With RPBE, we obtain for the Sr-Mg-Sn compound SrMg6Sn2 in P4/mmm an adsorption energy of H by RPBE of 0.20 eV.
With RPBE, we obtain for a (131)-oriented surface of manganese cobalt boride (MnCoB3) in Cmcm an adsorption energy of H by RPBE of -0.29 eV, an adsorption energy of Cl by RPBE of -0.53 eV and an adsorption energy of H less that of Cl by RPBE of 0.24 eV.
Calculations on a (001)-oriented surface of Lu-Ni-Ga compound Lu3Ni2Ga4 in Pnma (slab: large) with RPBE yield an adsorption energy of H by RPBE of 0.14 eV, an adsorption energy of S by RPBE of -2.309 eV and an adsorption energy of H less that of S by RPBE of 2.45 eV.
With RPBE, we obtain for a (001)-oriented surface of lithium copper phosphide (LiCuP) in P4/nmm an adsorption energy of H by RPBE of -0.16 eV, an adsorption energy of S by RPBE of -0.76 eV and an adsorption energy of H less that of S by RPBE of 0.60 eV.
With RPBE, we obtain for molybdenum cobalt boride (MoCoB) in Pnma an adsorption energy of H by RPBE of -0.71 eV.
With RPBE, we obtain for a (101)-oriented surface of terbium nickel germanide (TbNiGe) in Pnma an adsorption energy of H by RPBE of -0.671 eV, an adsorption energy of CO by RPBE of -1.67 eV and an adsorption energy of H less that of CO by RPBE of 1.00 eV.
Calculations on a (331)-oriented surface of Gd-Al compound Gd2Al3 in Fdd2 with RPBE yield an adsorption energy of H by RPBE of -0.79 eV, an adsorption energy of OH by RPBE of -2.18 eV and an adsorption energy of H less that of OH by RPBE of 1.39 eV.
With RPBE, we obtain for the (100) surface of Nd7Se8 in Fm-3m an adsorption energy of H by RPBE of 0.24 eV.
Calculations on the Ba-Pd-Bi compound BaPd2Bi2 in P2_1/m with RPBE (remark: −0.20 eV on another face) yield an adsorption energy of H by RPBE of 0.14 eV.
Calculations on the (001) surface of Cu2As in P4/nmm with RPBE yield an adsorption energy of H by RPBE of 0.52 eV, an adsorption energy of OH by RPBE of 0.79 eV and an adsorption energy of H less that of OH by RPBE of -0.27 eV.
With RPBE, we obtain for a (001)-oriented surface of Gd-Ir-Cu compound GdIrCu in Imma an adsorption energy of H by RPBE of -0.65 eV, an adsorption energy of CO by RPBE of -2.553 eV and an adsorption energy of H less that of CO by RPBE of 1.91 eV.
With RPBE, we obtain for a (001)-oriented surface of barium arsenide (BaAs3) in C2/m an adsorption energy of H by RPBE of 0.73 eV, an adsorption energy of CH3 by RPBE of 1.50 eV and an adsorption energy of H less that of CH3 by RPBE of -0.77 eV.